Calculated properties

Y3Ir2PdIn3 (P-62m)
functional: r2SCAN meta-GGA
colour CIELAB (L*): 76
colour CIELAB (a*): -3
colour CIELAB (b*): -1
colour CIELAB (C*): 4

V3Ru5 (Pbam)
functional: r2SCAN meta-GGA
colour CIELAB (L*): 85
colour CIELAB (a*): 0.00
colour CIELAB (b*): -1
colour CIELAB (C*): 1

UReB3 (P63/mmc)
functional: r2SCAN meta-GGA
colour CIELAB (L*): 78
colour CIELAB (a*): 1
colour CIELAB (b*): 1
colour CIELAB (C*): 1

Hf2GeP (P63/mmc)
functional: r2SCAN meta-GGA
colour CIELAB (L*): 77
colour CIELAB (a*): -4
colour CIELAB (b*): 1
colour CIELAB (C*): 4

CuInTe2 (R3m)
functional: r²SCAN+rVV10
colour CIELAB (L*): 63
colour CIELAB (a*): 0.00
colour CIELAB (b*): -5
colour CIELAB (C*): 5

Heusler MgNi2In (Fm-3m)
functional: r2SCAN meta-GGA
colour CIELAB (L*): 70
colour CIELAB (a*): 14
colour CIELAB (b*): 5
colour CIELAB (C*): 15

CaZnSi (P63/mmc)
functional: r2SCAN meta-GGA
colour CIELAB (L*): 80
colour CIELAB (a*): -4
colour CIELAB (b*): 12
colour CIELAB (C*): 13

Ba2LaReO6 (Fm-3m)
functional: r2SCAN meta-GGA
colour CIELAB (L*): 44
colour CIELAB (a*): 0.00
colour CIELAB (b*): -7
colour CIELAB (C*): 7

LuNi4P2 (P42/mnm)
functional: r2SCAN meta-GGA
colour CIELAB (L*): 75
colour CIELAB (a*): 3
colour CIELAB (b*): 8
colour CIELAB (C*): 8

Au7GaSn2Sb2 (I4/mmm)
functional: r2SCAN meta-GGA
colour CIELAB (L*): 87
colour CIELAB (a*): -1
colour CIELAB (b*): 5
colour CIELAB (C*): 5

YInBi (I4/mmm)
functional: r²SCAN+rVV10
colour CIELAB (L*): 78
colour CIELAB (a*): 3
colour CIELAB (b*): 3
colour CIELAB (C*): 4

Co2Ta9S6 (P-62m)
functional: r2SCAN meta-GGA
colour CIELAB (L*): 73
colour CIELAB (a*): 4
colour CIELAB (b*): 0.00
colour CIELAB (C*): 4

Y2Cu6Al (P-3m1)
functional: r2SCAN meta-GGA
colour CIELAB (L*): 86
colour CIELAB (a*): -1
colour CIELAB (b*): 13
colour CIELAB (C*): 13

ordered Ba0.5Sr0.5Pt2Sn (P-6m2)
functional: r2SCAN meta-GGA
colour CIELAB (L*): 77
colour CIELAB (a*): 2
colour CIELAB (b*): 16
colour CIELAB (C*): 16

InGeTe3 (P21/m)
functional: r²SCAN+rVV10
colour CIELAB (L*): 73
colour CIELAB (a*): 0.00
colour CIELAB (b*): -1
colour CIELAB (C*): 1

Pd4Au2Bi3 (C2/m)
functional: r2SCAN meta-GGA
colour CIELAB (L*): 82
colour CIELAB (a*): 1
colour CIELAB (b*): 3
colour CIELAB (C*): 3

mitrofanovite Pt3Te4
functional: r²SCAN+rVV10
colour CIELAB (L*): 85
colour CIELAB (a*): -2
colour CIELAB (b*): 3
colour CIELAB (C*): 4

Mg2PtAg (Fm-3m)
functional: r2SCAN meta-GGA
colour CIELAB (L*): 85
colour CIELAB (a*): 13
colour CIELAB (b*): -1
colour CIELAB (C*): 13

Sc2TiGa9 (P4/mmm)
functional: r2SCAN meta-GGA
colour CIELAB (L*): 85
colour CIELAB (a*): -2
colour CIELAB (b*): 3
colour CIELAB (C*): 3

Ta5Ru6Sb (Immm)
functional: r2SCAN meta-GGA
colour CIELAB (L*): 79
colour CIELAB (a*): 0.00
colour CIELAB (b*): 0.00
colour CIELAB (C*): 0.00

Y12Pd6In (Im-3)
functional: r2SCAN meta-GGA
colour CIELAB (L*): 78
colour CIELAB (a*): 2
colour CIELAB (b*): 1
colour CIELAB (C*): 3

MnNiP4 (P2/m)
functional: r2SCAN meta-GGA
colour CIELAB (L*): 76
colour CIELAB (a*): 0.00
colour CIELAB (b*): 5
colour CIELAB (C*): 5

IrPdSn4 (P4/mmm)
functional: r2SCAN meta-GGA
colour CIELAB (L*): 79
colour CIELAB (a*): -1
colour CIELAB (b*): 1
colour CIELAB (C*): 1

La3IrAl3Sn2 (P-62m)
functional: r2SCAN meta-GGA
colour CIELAB (L*): 76
colour CIELAB (a*): -1
colour CIELAB (b*): 0.00
colour CIELAB (C*): 1